First-principles data

Formula; Symmetry; Case; Method; Remark; ¹⁷O isotropic hyperfine coupling constant [MHz]; A_dip(¹⁷O) (A∥ = A_iso + 2A_dip) [MHz]; ¹⁷O quadrupolar coupling constant CQ [MHz]; net unpaired spin inside the atomic Voronoi polyhedron [electrons]
monoclinic ZrO₂; No. 14; Ir_Zr, charge +3, spin 2, about C1 symmetry, nucleus: O with 1 Ir at 1.88 Å and 2 Zr at 2.26 to 2.48 Å, 1.88 Å from the atom with the most spin; PBEsol on HSE06 geometries; not a gapped ground state in this method; -4.26; 7.87; -4.28; 0.409